compound	system	functional	remark	C 1s binding energy (referenced to the vacuum level of the adsorbate-free surface, calibrated to one measured line) [eV]
α-cristobalite SiO₂(101) surface with 4.9 single silanol groups per nm²	C atom (in a molecule with no bond to the surface; bonded to 3 H and Si; one of 3 alike) of intact adsorbed trimethyl(pyrrolidino)silane, coverage 0.61 per nm²	HSE06 ΔSCF on r2SCAN+rVV10 geometries	its lab check passed, but had no case like this	289.64